DFT results

Within r2SCAN+rVV10, GaMe3 adsorbed on bare Si(111), with adatoms and rest atoms (2×2) (non-dissociative adsorption, θ = 0.65 nm⁻²) (remark: at best metastable, as a reacted form is lower in r2SCAN+rVV10) is found to have a shortest bond from adsorbate Ga to surface Si of 2.56 Å and a largest change in Ga-C bond length on adsorption of 0.041 Å.